Crystal & System & Method & Remark & Shortest Ta–N bond length [Å] & Longest Ta–N bond length [Å] & Surface–adsorbate Ta–N bond length [Å] \\
\hline
structurally distorted (100)-oriented cubic TaN with a bare surface & surface Ta atom (bonded to 4 N, and to N of the adsorbate; 0.5 Å below the adsorbate-free surface's top heavy atom) beside intact adsorbed W(NtBu)2(NMe2)2, areal coverage of 0.65 per square nanometer & r²SCAN+rVV10 & the thin slab distorts; the surface is metastable, as it has a lower form; at best metastable, as a reacted form is lower; a bond of the surface opens & 2.23 & 2.36 & 2.15 \\